* monoclinic La-Mg-Sn compound La3Mg7Sn4(112) slab in C2/m, no. 12: DFT-r2SCAN surface energy 0.74 J/m2
* CsAs3O8 in P-3, (0001) surface: DFT-r2SCAN surface energy 0.31 J/m2
* C40 TiSi2(21-30) slab in P6222, no. 180: DFT-r2SCAN surface energy 1.92 J/m2
* chalcopyrite LiInTe2(110) slab: DFT-r2SCAN surface energy 0.34 J/m2
* GdFe4B in P6/mmm, (10-12) surface: DFT-r2SCAN surface energy 2.30 J/m2
* orthorhombic protactinium vanadium oxide (PaVO5) in Pbcm, no. 57, (110) facet: r2SCAN+rVV10 surface energy 1.15 J/m2
* tetragonal silver magnesium aluminum sulfide (AgMg2AlS4) in I-42m, no. 121, (101) facet: r2SCAN+rVV10 (remark: may be polar) surface energy 1.01 J/m2
* monoclinic yttrium tantalum oxide (YTa3O9) in P21/m, no. 11, (102) facet: r2SCAN+rVV10 surface energy 1.27 J/m2
* cubic Ge1 Ni2 O4(100) slab in Fd-3m, no. 227: r2SCAN+U (remark: may be polar) surface energy 1.70 J/m2
* Ta2N in P-3m1, (01-12) surface: DFT-r2SCAN surface energy 2.38 J/m2
* trigonal cobalt palladium telluride (Co2PdTe6) in P-31m, no. 162, (0001) facet, no spin: r2SCAN+rVV10 surface energy 0.35 J/m2
* CuInTe2 in I-42d, (110) surface: DFT-r2SCAN surface energy 0.35 J/m2
* La5Hg2 in C2/c, (100) surface: DFT-r2SCAN surface energy 0.81 J/m2
* orthorhombic chromium aluminum boride (Cr3AlB4) in Pmmm, no. 47, (001) facet: DFT-r2SCAN surface energy 2.30 J/m2
* monoclinic As3 Ge1 In1 Zn1(51-2) slab in Cm, no. 8: DFT-r2SCAN surface energy 0.63 J/m2
* AgGaTeSe in I212121, (011) surface: DFT-r2SCAN surface energy 0.29 J/m2
* orthorhombic Zr-Rh-Cu compound ZrRhCu(001) slab in Cmcm, no. 63: DFT-PBEsol surface energy 2.02 J/m2
* strontianite (SrCO3) in Pnma, (210) surface: r2SCAN+rVV10 surface energy 0.68 J/m2
* Fe13Ga3 in Pm-3m, (110) surface: DFT-r2SCAN surface energy 2.12 J/m2
* monoclinic copper indium sulfide (Cu2InS3) in Cc, no. 9, (101) facet: r2SCAN+rVV10 surface energy 0.71 J/m2
* chalcopyrite ZnSnP2(100) slab: DFT-r2SCAN surface energy 0.83 J/m2
* monoclinic barium iridium oxide (Ba2Ir3O8) in C2/m, no. 12, (110) facet: DFT-r2SCAN surface energy 0.80 J/m2
* tetragonal Al4 Sb2 Se1 Sn1(102) slab in I-42m, no. 121: r2SCAN+rVV10 surface energy 0.75 J/m2
* Ti4GaC3 MAX phase(10-11) slab: DFT-r2SCAN surface energy 2.32 J/m2